Relaxed structures from a DFT study of the Ga vacancy at the Ga core of the Frank partial of vacancy type in GaAs (F-43m)

They can include metastable forms and reference structures, such as a clean host or a free molecule. Learned potentials proposed many of the starting structures, and made any amorphous part.

The defect in the dipole's cell (As308Ga307, net moment 0.3 μB), relaxed in r2SCAN:
615
Lattice="21.3215 -21.2769 -1.8854 20.0624 21.2769 1.9412 0 0 16.0337" pbc="T T T"
As 23.974 -11.861 0.049
Ga 26.293 -11.014 0.027
As 26.295 -8.546 0.032
Ga 28.535 -7.535 0.005
As 33.065 -7.424 0.03
Ga 7.866 -6.646 0.043
Ga 35.279 -6.243 0.049
As 28.451 -5.083 0.022
Ga 24.014 -4.512 0.043
As 7.915 -4.174 0.031
Ga 30.642 -4.066 0.03
As 35.293 -3.721 0.048
Ga 10.277 -3.619 -0.031
Ga 3.358 -2.957 0.029
As 24.189 -2.087 0.042
Ga 26.509 -1.218 0.024
As 3.504 -0.471 0.042
As 37.733 -0.351 0.047
As 19.113 -18.34 0.09
Ga 21.498 -17.576 0.092
As 21.588 -15.112 0.072
Ga 23.944 -14.327 0.059
Ga 16.943 -14.106 0.076
As 17 -11.638 0.07
Ga 19.346 -10.947 0.065
Ga 12.429 -10.411 0.077
As 19.379 -8.496 0.063
As 12.443 -7.954 0.09
Ga 21.702 -7.746 0.053
Ga 14.811 -7.392 0.06
As 21.715 -5.3 0.055
As 14.843 -4.959 0.062
Ga 17.189 -4.326 0.069
Ga 37.655 -2.844 0.053
As 17.242 -1.907 0.092
Ga 19.559 -1.173 0.071
Ga 12.7 -0.593 0.096
Ga 14.955 2.124 0.218
As 12.6 1.74 0.87
Ga 9.472 7.585 1.785
Ga 31.797 0.97 1.858
As 7.362 6.195 1.937
As 14.094 7.669 1.924
As 9.533 10.048 1.874
As 16.311 11.033 1.949
Ga 11.683 11.357 1.911
Ga 27.46 -14.278 2.032
As 27.473 -11.771 2.038
Ga 29.68 -10.596 2.006
As 29.746 -8.121 2.025
Ga 25.141 -7.759 2.045
Ga 31.875 -6.751 2.035
As 25.133 -5.314 2.05
As 4.509 -3.839 2.031
Ga 6.896 -3.168 2.034
Ga 34.096 -2.859 2.034
Ga 23.015 -1.257 2.033
As 7.177 -0.652 2.023
As 34.068 -0.274 2.032
Ga 4.818 0.319 2.02
As 23.003 1.172 2.043
Ga 25.325 1.922 2.026
As 4.972 2.823 2.009
As 32.156 3.455 2.002
Ga 7.377 3.613 2.017
Ga 34.535 4.016 2.017
As 25.321 4.337 2.02
As 18.54 4.525 2.044
Ga 27.68 4.876 1.996
Ga 20.832 5.299 2.026
As 34.651 6.508 2.011
As 27.733 7.323 1.998
As 20.85 7.74 1.992
Ga 30.106 7.851 2.006
Ga 23.167 8.471 1.995
Ga 16.342 8.591 1.962
As 30.122 10.312 1.999
As 23.191 10.917 1.981
Ga 25.533 11.592 1.987
Ga 18.618 11.869 1.963
As 25.565 14.042 1.977
As 18.642 14.324 1.954
Ga 20.982 15.104 1.965
As 21.05 17.564 1.957
As 22.685 -18.404 2.101
Ga 17.938 -17.493 2.091
As 25.121 -15.14 2.066
As 18.063 -15.014 2.079
Ga 20.423 -14.278 2.076
As 20.478 -11.814 2.068
As 13.544 -11.346 2.07
Ga 22.812 -11.042 2.056
Ga 15.896 -10.722 2.073
As 22.835 -8.585 2.055
As 15.919 -8.269 2.075
As 8.958 -7.573 2.055
Ga 18.266 -7.622 2.068
Ga 11.307 -6.968 2.064
As 18.291 -5.185 2.072
As 11.322 -4.482 2.07
Ga 20.606 -4.451 2.059
Ga 27.371 -4.347 2.097
As 31.893 -4.19 2.071
Ga 13.731 -4.114 2.068
As 20.697 -2.016 2.057
As 27.642 -1.946 2.124
As 13.702 -1.717 2.076
Ga 16.08 -1.071 2.082
Ga 38.965 0.456 2.051
As 16.257 1.321 2.093
Ga 18.527 2.095 2.061
Ga 13.995 5.274 2.127
As 11.569 4.758 2.537
As 12.745 1.504 3.387
As 10.85 6.899 3.66
Ga 29.522 -1.651 3.825
Ga 12.897 8.296 3.905
As 12.891 10.732 3.921
As 15.151 14.26 3.94
As 17.512 17.602 3.948
As 19.982 20.878 3.948
Ga 26.273 -11.031 4.046
As 26.279 -8.572 4.049
As 12.445 -7.943 4.045
Ga 28.509 -7.568 4.037
As 33.069 -7.43 4.035
As 35.284 -3.719 4.042
Ga 3.359 -2.961 4.028
As 3.51 -0.476 4
Ga 1.172 0.398 3.995
As 30.553 0.513 3.975
Ga 35.366 0.514 4.022
Ga 21.871 2.012 4.046
Ga 15.042 2.119 4.028
As 8.556 2.618 4.045
As 35.621 3.044 4.027
Ga 3.752 3.657 3.995
As 28.736 4.091 4.046
As 21.923 4.448 4.035
Ga 31.126 4.449 4.021
Ga 24.236 5.177 4.035
Ga 17.436 5.351 4.046
As 31.208 6.916 4.013
Ga 33.571 7.467 4.017
As 24.278 7.61 3.999
As 17.442 7.784 3.986
Ga 26.622 8.25 3.98
Ga 19.741 8.586 3.997
As 26.646 10.691 3.984
As 19.752 11.035 3.974
Ga 29.017 11.241 4
Ga 15.135 11.783 3.951
Ga 22.08 11.793 3.982
As 22.124 14.251 3.972
Ga 24.477 14.963 3.982
Ga 17.473 15.134 3.955
Ga 19.88 18.401 3.957
As 19.112 -18.343 4.099
Ga 21.496 -17.583 4.105
As 21.582 -15.118 4.084
Ga 23.937 -14.338 4.074
Ga 16.94 -14.114 4.081
As 23.961 -11.873 4.063
As 16.997 -11.647 4.074
Ga 19.342 -10.954 4.072
Ga 12.435 -10.4 4.059
As 19.372 -8.504 4.071
Ga 21.694 -7.757 4.062
Ga 14.81 -7.373 4.084
Ga 7.859 -6.642 4.059
Ga 35.28 -6.241 4.05
As 21.697 -5.315 4.065
As 28.504 -5.176 4.06
As 14.834 -4.935 4.094
Ga 23.995 -4.538 4.059
Ga 17.186 -4.323 4.077
As 7.9 -4.167 4.063
Ga 30.526 -3.81 4.084
Ga 37.646 -2.843 4.061
As 24.046 -2.11 4.084
As 17.244 -1.903 4.065
Ga 26.311 -1.267 4.055
Ga 19.561 -1.166 4.051
Ga 12.703 -0.782 4.134
As 37.721 -0.349 4.051
Ga 8.249 0.114 4.148
As 26.385 1.123 4.062
As 19.565 1.265 4.091
As 15.171 4.514 4.087
Ga 10.267 -3.644 4.176
Ga 11.029 3.101 4.251
As 10.351 -1.224 4.815
Ga 28.615 1.789 4.787
Ga 9.556 7.345 5.782
As 9.594 9.901 5.825
As 7.349 6.157 5.898
As 13.995 7.538 5.938
Ga 11.68 11.34 5.917
Ga 27.494 -14.304 6.046
As 27.489 -11.797 6.036
Ga 29.715 -10.657 5.957
As 29.775 -8.18 6.006
Ga 31.884 -6.756 6.04
As 4.473 -3.855 6.041
As 34.134 -0.332 6.038
Ga 4.671 0.341 6.029
Ga 31.919 0.845 6.004
Ga 25.226 1.905 6.047
As 4.955 2.825 5.998
As 32.152 3.392 6.021
Ga 7.378 3.606 6.016
Ga 34.523 4.008 6.03
As 25.343 4.336 6.032
Ga 27.678 5.04 6.026
Ga 20.817 5.29 6.04
As 34.646 6.499 6.024
As 27.715 7.441 6.013
As 20.862 7.733 5.998
Ga 30.111 7.866 6.011
Ga 16.254 8.523 5.98
Ga 23.177 8.473 6.001
As 30.131 10.324 6.006
As 23.192 10.916 5.988
As 16.285 10.986 5.961
Ga 25.538 11.572 5.994
Ga 18.597 11.845 5.974
As 25.564 14.028 5.989
As 18.631 14.307 5.962
Ga 20.974 15.095 5.971
As 21.049 17.558 5.962
As 22.696 -18.405 6.113
Ga 17.936 -17.494 6.099
As 25.138 -15.145 6.074
As 18.059 -15.014 6.088
Ga 20.418 -14.279 6.085
As 20.474 -11.815 6.077
As 13.532 -11.326 6.077
Ga 22.808 -11.042 6.067
Ga 15.894 -10.737 6.079
As 22.834 -8.585 6.065
As 15.917 -8.291 6.077
Ga 25.141 -7.755 6.054
As 8.972 -7.581 6.061
Ga 18.261 -7.631 6.076
Ga 11.357 -7.097 6.077
As 25.143 -5.308 6.058
As 18.279 -5.196 6.08
As 11.408 -4.667 6.083
Ga 20.593 -4.46 6.069
Ga 27.398 -4.358 6.06
As 31.891 -4.241 6.05
Ga 13.742 -4.01 6.1
Ga 6.837 -3.168 6.064
Ga 34.082 -2.929 6.052
As 20.628 -2.025 6.079
As 27.728 -1.94 6.057
As 13.851 -1.565 6.14
Ga 22.933 -1.257 6.073
Ga 16.199 -1.028 6.084
As 6.927 -0.636 6.084
Ga 38.969 0.452 6.056
As 22.94 1.17 6.058
As 16.056 1.375 6.135
Ga 18.391 2.111 6.08
As 18.512 4.538 6.07
Ga 13.9 5.088 6.074
As 12.11 3.445 6.385
As 10.383 -1.188 7.343
Ga 28.616 1.802 7.263
As 10.704 6.879 7.839
Ga 12.828 8.221 7.932
As 12.87 10.686 7.928
As 15.142 14.255 7.946
Ga 26.285 -11.036 8.044
As 26.287 -8.579 8.049
Ga 28.532 -7.607 8.024
As 33.07 -7.438 8.046
As 28.508 -5.204 8.039
As 7.915 -4.174 8.048
Ga 10.278 -3.619 7.985
Ga 3.358 -2.958 8.046
Ga 26.353 -1.251 8.038
Ga 8.336 0.21 7.963
Ga 1.169 0.398 8.033
As 30.542 0.474 8.025
As 26.399 1.138 8.038
As 8.589 2.828 8.044
As 35.619 3.039 8.035
Ga 3.771 3.655 8.004
As 28.738 4.1 8.015
As 21.924 4.452 8.043
Ga 31.128 4.455 8.015
Ga 24.233 5.186 8.019
As 31.209 6.92 8.016
Ga 33.569 7.481 8.022
As 24.274 7.617 8.015
As 17.45 7.784 7.982
Ga 26.618 8.256 8.036
Ga 19.747 8.582 7.993
As 26.642 10.693 8.013
As 19.752 11.03 7.981
Ga 29.014 11.237 8.009
Ga 15.112 11.769 7.953
Ga 22.079 11.787 7.99
As 22.114 14.243 7.98
Ga 24.464 14.95 7.988
Ga 17.467 15.132 7.961
As 17.511 17.602 7.953
Ga 19.885 18.404 7.963
As 20.004 20.881 7.954
As 19.11 -18.343 8.105
Ga 21.495 -17.58 8.108
As 21.584 -15.117 8.088
Ga 23.939 -14.336 8.075
Ga 16.942 -14.109 8.093
As 23.967 -11.873 8.066
As 16.996 -11.642 8.087
Ga 19.342 -10.953 8.082
Ga 12.429 -10.414 8.094
As 19.371 -8.503 8.08
As 12.441 -7.956 8.106
Ga 21.693 -7.755 8.07
Ga 14.809 -7.395 8.077
Ga 7.866 -6.646 8.06
Ga 35.278 -6.249 8.065
As 21.697 -5.311 8.072
As 14.838 -4.962 8.079
Ga 23.997 -4.537 8.059
Ga 17.183 -4.329 8.086
Ga 30.548 -3.86 8.053
As 35.288 -3.728 8.063
Ga 37.647 -2.847 8.069
As 24.075 -2.106 8.061
As 17.22 -1.909 8.108
Ga 29.486 -1.695 8.051
Ga 19.528 -1.169 8.088
Ga 12.703 -0.592 8.113
As 3.504 -0.472 8.058
As 37.72 -0.353 8.061
Ga 35.365 0.509 8.054
As 19.564 1.262 8.057
Ga 21.865 2.018 8.062
As 15.113 4.53 8.118
Ga 17.393 5.352 8.08
Ga 14.957 2.124 8.236
Ga 10.73 4.369 8.158
As 12.601 1.74 8.888
Ga 9.472 7.578 9.802
As 14.09 7.673 9.939
As 9.534 10.036 9.891
Ga 11.683 11.35 9.927
Ga 29.686 -10.616 10.029
As 29.762 -8.156 10.043
Ga 27.401 -4.363 10.03
As 31.895 -4.256 10.048
As 4.509 -3.838 10.048
As 27.715 -1.938 10.046
As 7.178 -0.652 10.04
Ga 4.819 0.318 10.036
Ga 31.868 0.962 10.047
As 4.972 2.821 10.025
As 32.155 3.453 10.038
Ga 7.377 3.611 10.033
Ga 34.537 4.017 10.038
As 25.307 4.352 10.041
Ga 27.66 4.897 10.049
Ga 20.832 5.301 10.048
As 7.361 6.19 9.954
As 34.649 6.507 10.028
As 27.73 7.338 10.026
As 20.85 7.741 10.012
Ga 30.108 7.845 10.025
Ga 23.167 8.474 10.017
Ga 16.34 8.592 9.979
As 30.123 10.308 10.015
As 23.191 10.918 10
As 16.307 11.034 9.965
Ga 25.534 11.589 10.01
Ga 18.616 11.868 9.98
As 25.566 14.041 9.996
As 18.639 14.324 9.97
Ga 20.98 15.103 9.982
As 21.05 17.563 9.974
As 22.684 -18.406 10.117
Ga 17.939 -17.493 10.108
As 25.12 -15.144 10.083
As 18.063 -15.014 10.097
Ga 20.423 -14.279 10.094
Ga 27.46 -14.284 10.05
As 20.477 -11.815 10.085
As 27.474 -11.782 10.055
As 13.542 -11.348 10.088
Ga 22.812 -11.043 10.072
Ga 15.895 -10.725 10.091
As 22.836 -8.586 10.07
As 15.915 -8.272 10.092
Ga 25.144 -7.758 10.053
As 8.957 -7.574 10.071
Ga 18.263 -7.626 10.085
Ga 11.307 -6.969 10.081
Ga 31.887 -6.766 10.052
As 25.145 -5.31 10.057
As 18.283 -5.189 10.09
As 11.322 -4.483 10.087
Ga 20.597 -4.453 10.077
Ga 13.73 -4.114 10.086
Ga 6.897 -3.167 10.05
Ga 34.068 -2.916 10.059
As 20.655 -2.017 10.074
As 13.699 -1.718 10.097
Ga 22.954 -1.245 10.053
Ga 16.076 -1.071 10.106
As 34.081 -0.304 10.052
Ga 38.961 0.454 10.063
As 22.992 1.182 10.063
As 16.256 1.321 10.114
Ga 25.313 1.943 10.059
Ga 18.526 2.096 10.085
As 18.54 4.526 10.064
Ga 13.995 5.277 10.143
As 11.57 4.758 10.553
As 12.744 1.504 11.405
As 10.849 6.898 11.68
Ga 12.895 8.297 11.924
As 12.887 10.733 11.942
Ga 28.506 -7.574 12.03
As 28.5 -5.183 12.032
Ga 30.528 -3.83 12.012
Ga 3.359 -2.96 12.044
As 24.045 -2.107 12.045
As 3.509 -0.475 12.016
Ga 1.171 0.397 12.01
Ga 15.041 2.121 12.047
As 35.623 3.046 12.046
Ga 3.752 3.654 12.011
As 31.208 6.914 12.034
Ga 33.572 7.465 12.037
As 24.278 7.612 12.021
As 17.44 7.785 12.004
Ga 26.626 8.243 12.019
Ga 19.74 8.587 12.016
As 26.647 10.685 12.009
As 19.751 11.035 11.992
Ga 29.018 11.24 12.016
Ga 15.132 11.783 11.969
Ga 22.079 11.793 12.001
As 15.148 14.26 11.96
As 22.123 14.251 11.989
Ga 24.477 14.963 12
Ga 17.47 15.133 11.972
As 17.509 17.601 11.963
Ga 19.878 18.401 11.972
As 19.979 20.877 11.962
As 19.113 -18.342 12.116
Ga 21.497 -17.583 12.122
As 21.583 -15.119 12.101
Ga 23.937 -14.339 12.09
Ga 16.942 -14.113 12.099
As 23.96 -11.874 12.079
As 16.998 -11.646 12.092
Ga 19.344 -10.953 12.089
Ga 26.272 -11.033 12.058
Ga 12.435 -10.402 12.077
As 26.277 -8.575 12.06
As 19.373 -8.504 12.087
As 12.444 -7.944 12.062
Ga 21.695 -7.756 12.075
Ga 14.81 -7.374 12.102
As 33.071 -7.436 12.062
Ga 7.859 -6.642 12.076
Ga 35.281 -6.244 12.076
As 21.698 -5.314 12.077
As 14.833 -4.935 12.113
Ga 23.995 -4.536 12.058
Ga 17.185 -4.324 12.097
As 7.9 -4.167 12.08
As 35.286 -3.722 12.066
Ga 37.648 -2.844 12.077
As 17.243 -1.904 12.091
Ga 26.31 -1.263 12.069
Ga 19.561 -1.166 12.084
As 37.725 -0.35 12.066
As 30.586 0.486 12.084
Ga 35.375 0.516 12.051
As 26.417 1.127 12.059
As 19.568 1.265 12.114
Ga 21.875 2.011 12.075
As 8.556 2.618 12.062
As 28.743 4.069 12.071
As 21.922 4.448 12.059
Ga 31.13 4.446 12.066
As 15.17 4.516 12.104
Ga 24.235 5.18 12.065
Ga 17.435 5.352 12.065
Ga 10.267 -3.644 12.194
Ga 29.523 -1.664 12.201
Ga 12.704 -0.782 12.155
Ga 8.249 0.114 12.165
Ga 11.028 3.101 12.267
As 10.351 -1.224 12.833
Ga 28.643 1.774 12.865
Ga 9.557 7.344 13.807
As 7.349 6.157 13.918
As 9.595 9.899 13.855
Ga 11.681 11.335 13.947
Ga 29.709 -10.641 13.979
As 29.759 -8.151 14.024
Ga 27.369 -4.339 13.99
As 31.896 -4.187 14.026
As 27.674 -1.942 13.968
Ga 4.67 0.341 14.046
As 4.955 2.825 14.015
Ga 7.378 3.606 14.035
As 25.353 4.323 14.05
As 34.649 6.499 14.043
As 27.722 7.402 14.042
As 13.994 7.539 13.956
As 20.861 7.732 14.016
Ga 30.11 7.867 14.03
Ga 16.253 8.524 13.998
Ga 23.176 8.472 14.023
As 30.129 10.325 14.022
As 23.192 10.916 14.007
As 16.284 10.987 13.978
Ga 25.538 11.573 14.014
Ga 18.596 11.846 13.992
As 25.564 14.029 14.006
As 18.63 14.308 13.979
Ga 20.974 15.096 13.988
As 21.049 17.559 13.977
As 22.696 -18.403 14.13
Ga 17.938 -17.492 14.118
As 25.139 -15.142 14.091
As 18.061 -15.011 14.106
Ga 20.419 -14.277 14.103
Ga 27.494 -14.3 14.064
As 20.476 -11.813 14.094
As 27.488 -11.789 14.053
As 13.535 -11.323 14.095
Ga 22.809 -11.04 14.083
Ga 15.896 -10.733 14.096
As 22.833 -8.583 14.08
As 15.92 -8.287 14.094
Ga 25.138 -7.754 14.062
As 8.971 -7.581 14.078
Ga 18.265 -7.627 14.093
Ga 11.356 -7.097 14.094
Ga 31.874 -6.752 14.055
As 25.132 -5.309 14.066
As 18.288 -5.192 14.097
As 11.408 -4.667 14.101
Ga 20.603 -4.456 14.086
Ga 13.743 -4.01 14.119
As 4.472 -3.853 14.058
Ga 6.837 -3.168 14.081
Ga 34.115 -2.881 14.075
As 20.67 -2.023 14.095
Ga 22.993 -1.267 14.093
Ga 16.201 -1.028 14.108
As 6.926 -0.636 14.1
As 34.149 -0.308 14.061
Ga 38.973 0.454 14.073
As 22.966 1.162 14.074
Ga 25.26 1.89 14.06
Ga 18.393 2.11 14.1
As 32.158 3.39 14.058
Ga 34.522 4.007 14.052
As 18.511 4.538 14.089
Ga 27.703 4.986 14.074
Ga 13.898 5.089 14.091
Ga 20.816 5.289 14.062
As 13.853 -1.565 14.161
Ga 31.899 0.835 14.171
As 16.057 1.375 14.153
As 12.108 3.448 14.4
As 10.381 -1.188 15.361
Ga 28.779 1.621 15.354
As 10.706 6.877 15.861
As 30.552 0.024 16.032
Ga 8.335 0.209 15.98
As 26.456 1.157 16.048
Ga 3.772 3.657 16.021
As 28.777 3.992 16.036
Ga 31.139 4.476 16.032
Ga 24.24 5.172 16.036
As 31.208 6.934 16.033
Ga 33.571 7.484 16.04
As 24.277 7.607 16.031
As 17.45 7.784 15.999
Ga 12.83 8.218 15.954
Ga 26.622 8.249 16.049
Ga 19.746 8.583 16.009
As 12.874 10.682 15.953
As 26.642 10.688 16.028
As 19.752 11.031 15.997
Ga 29.012 11.238 16.026
Ga 15.115 11.768 15.974
Ga 22.078 11.789 16.007
As 22.114 14.244 15.996
As 15.145 14.253 15.968
Ga 24.464 14.953 16.004
Ga 17.469 15.132 15.98
As 17.513 17.603 15.969
Ga 19.886 18.404 15.98
As 20.006 20.882 15.971
Ga 1.169 0.4 16.051
Ga 35.382 0.506 16.078
As 19.574 1.258 16.071
Ga 21.878 2.009 16.073
As 8.588 2.827 16.062
As 35.627 3.039 16.054
As 21.929 4.445 16.059
As 15.112 4.53 16.135
Ga 17.391 5.353 16.097
Ga 10.73 4.367 16.178
